formula	space group	functional	cell volume per atom [Å³ per atom]
HfZr3Nb2N6	P-6m2	HSE06	11.3